Computed values

r2SCAN gives rhombohedral Hf3Zr4TaN8 (space group R-3m) an absolute value of eQV_zz/h at the tantalum nucleus of 74.8 MHz and a highest-frequency Ta NQR line of 16.0 MHz.
r2SCAN predicts that tetragonal La2Cu4InGe3 (space group P-4m2) has an absolute value of eQV_zz/h at the indium nucleus of 290 MHz and a highest-frequency In NQR line of 48.4 MHz.
r2SCAN gives BaSrMg (space group I4mm) an absolute value of eQV_zz/h at the strontium nucleus of 8.38 MHz, a highest-frequency Sr NQR line of 1.40 MHz, a zz component of the Mg electric-field-gradient tensor in its principal axis system of 0.20 ×10²¹ V/m², an EFG asymmetry parameter η at the Mg site of 0.00, an absolute value of eQV_zz/h at the magnesium nucleus of 0.981 MHz and a highest-frequency Mg NQR line of 0.294 MHz.
r2SCAN gives orthorhombic LaMnC2 (space group Amm2) an absolute value of eQV_zz/h at the manganese nucleus of 90.0 MHz, a highest-frequency Mn NQR line of 25.9 MHz, a zz component of the C electric-field-gradient tensor in its principal axis system of 2.21 ×10²¹ V/m² and an EFG asymmetry parameter η at the C site of 0.85.
r2SCAN gives tetragonal CaMg4Sn2 (space group P4_2/mnm) an absolute value of eQV_zz/h at the magnesium nucleus of 3.54 MHz, a highest-frequency Mg NQR line of 1.00 MHz, a zz component of the Sn electric-field-gradient tensor in its principal axis system of 7.23 ×10²¹ V/m² and an EFG asymmetry parameter η at the Sn site of 0.53.
r2SCAN+rVV10 predicts that Na3Sr3AlSb4 (space group P63mc) has an absolute value of eQV_zz/h at the strontium nucleus of 15.7 MHz, a highest-frequency Sr NQR line of 2.39 MHz, a zz component of the Al electric-field-gradient tensor in its principal axis system of 1.11 ×10²¹ V/m², an EFG asymmetry parameter η at the Al site of 0.00, an absolute value of eQV_zz/h at the aluminum nucleus of 3.94 MHz and a highest-frequency Al NQR line of 1.18 MHz.
r2SCAN predicts that tetragonal BaPdIn2Ge (space group I4mm) has an absolute value of eQV_zz/h at the palladium nucleus of 58.5 MHz, a highest-frequency Pd NQR line of 17.5 MHz, a zz component of the In electric-field-gradient tensor in its principal axis system of 9.75 ×10²¹ V/m², an EFG asymmetry parameter η at the In site of 0.23, an absolute value of eQV_zz/h at the indium nucleus of 182 MHz and a highest-frequency In NQR line of 30.2 MHz.
r2SCAN+rVV10 predicts that trigonal TlScGeBr6 (space group P312) has an absolute value of eQV_zz/h at the bromine nucleus of 112 MHz and a highest-frequency Br NQR line of 56.9 MHz.